First-principles data

| crystal | space group | system | method | result |
|---|---|---|---|---|
| Fe₃CoPt₄Ag₄ | Pmm2, orthorhombic | - | EAM (force field) | lowest Γ-point phonon frequency excluding acoustic modes (imaginary reported as negative) 60.60 cm-1 |
| ordered Zn₀.₅Hg₀.₅S | P-4m2, tetragonal | - | GGA-PBE | lowest Γ-point phonon frequency excluding acoustic modes (imaginary reported as negative) 29.03 cm-1 |
| K2AgI3 | P-3m1 | - | GGA-PBEsol | lowest Γ-point phonon frequency excluding acoustic modes (imaginary reported as negative) 38.17 cm-1; direction-averaged optical dielectric constant 3.939; long-wavelength index of refraction (isotropic average) 1.985; n_e − n_o -0.120 |
| Ta₂V₃CN₄ | Amm2, orthorhombic | - | PET-OMat-S (machine-learned potential) | lowest Γ-point phonon frequency excluding acoustic modes (imaginary reported as negative) 117.1 cm-1 |
| Li₄VCO₆ | C2, monoclinic | - | MACE-MPA-0 (machine-learned potential) | lowest Γ-point phonon frequency excluding acoustic modes (imaginary reported as negative) 11.10 cm-1 |
| NaGe2 | P-3m1 | - | PET-OMat-S (machine-learned potential) | lowest Γ-point phonon frequency excluding acoustic modes (imaginary reported as negative) 107.7 cm-1 |
| ordered GaP₀.₅Sb₀.₅ | P3m1, trigonal | with the lattice vectors of In₂PSb | LDA | lowest Γ-point phonon frequency excluding acoustic modes (imaginary reported as negative) 62.04 cm-1 |
| Fe₃Co₄Ni₅ | P2/m, monoclinic | - | MEAM (force field) | lowest Γ-point phonon frequency excluding acoustic modes (imaginary reported as negative) 108.8 cm-1 |
| TiSi (titanium monosilicide) | Cmmm, orthorhombic | (001) plane strained biaxially by +3% | LDA | lowest Γ-point phonon frequency excluding acoustic modes (imaginary reported as negative) 142.5 cm-1 |
| Co₄HfTiSi₄ | Cmmm, orthorhombic | - | PET-OMat-S (machine-learned potential) | lowest Γ-point phonon frequency excluding acoustic modes (imaginary reported as negative) 86.78 cm-1 |
| ordered Sn₀.₅Si₀.₅O₂ | F-43m, cubic | - | rigid-ion Morse (force field) | lowest Γ-point phonon frequency excluding acoustic modes (imaginary reported as negative) 76.57 cm-1 |
| GeSi₂O₆ | C2, monoclinic | uniaxially strained by +3% along [100] | PET-OMat-S (machine-learned potential) | lowest Γ-point phonon frequency excluding acoustic modes (imaginary reported as negative) 113.7 cm-1 |